Crystal	Space group	Method	Energy of formation [eV/atom]
monoclinic Ba6Te3Se2S	C2/m, monoclinic	r2SCAN+rVV10	-2.24
orthorhombic NaCsSi2O5	Pna21, orthorhombic	DFT-r2SCAN	-2.74
CoPdBr4	C2/c	r2SCAN+U+rVV10	-0.50
CaMnCuAs2	I-4m2	DFT-r2SCAN	-0.69
orthorhombic intermetallic Ti5Ta2Rh	Fmm2, orthorhombic	DFT-r2SCAN	-0.13
orthorhombic intermetallic MnFe	Pmma, orthorhombic	DFT-r2SCAN	0.14
monoclinic Cu3PdCl8 (copper palladium chloride)	C2/m, monoclinic	r2SCAN+U+rVV10	-0.71
monoclinic Rb2NaCeBr6 (rubidium sodium cerium bromide)	P21/c, monoclinic	r2SCAN+U	-2.09
monoclinic K2HgSnI4 (potassium mercury tin iodide)	C2/m, monoclinic	r2SCAN+rVV10	-0.98
orthorhombic Rb2Pd3ThS6 (rubidium palladium thorium sulfide)	Fmmm, orthorhombic	r2SCAN+rVV10	-1.23
orthorhombic BaSrCuSi3 (barium strontium copper silicide)	Fmmm, orthorhombic	DFT-r2SCAN	-0.51
tetragonal CaLaAlO4 (calcium lanthanum aluminum oxide)	I4mm, tetragonal	DFT-r2SCAN	-3.47
monoclinic Rb2Sr2US6 (rubidium strontium uranium sulfide)	C2/m, monoclinic	r2SCAN+rVV10	-1.83
monoclinic CaAsO2Cl	P21/m, monoclinic	DFT-r2SCAN	-2.18
monoclinic intermetallic Ca2IrZn2	C2/m, monoclinic	DFT-r2SCAN	-0.40
orthorhombic Na5NiO5C	Pmm2, orthorhombic	r2SCAN+U	-1.55
Na4Dy3ErSe8	R-3m	r2SCAN+rVV10	-1.99
orthorhombic intermetallic Ca2PdIn3	Pmm2, orthorhombic	DFT-r2SCAN	-0.61
orthorhombic FrAsO2	Pbcm, orthorhombic	DFT-r2SCAN	-1.56
monoclinic Tl2TbHoSe4 (thallium terbium holmium selenide)	P2/m, monoclinic	r2SCAN+rVV10	-1.61
Mg6Ag3Zn	P21/m	DFT-r2SCAN	-0.14
Li4PtHgGe2	P-4m2	DFT-r2SCAN	-0.50
tetragonal intermetallic LaPd2ZnGa	I-4m2, tetragonal	DFT-r2SCAN	-0.73
AgGa2Se4	I-4	r2SCAN+rVV10	-0.46